Task: estimate the rev-vdW-DF2 result for O(ads) on Ir(111) with an existing CO coverage of 3.9 nm⁻² (supercell area of 1.03 nm²).
Answer: minimum bond length from adsorbed-species oxygen to surface iridium 2.06 Å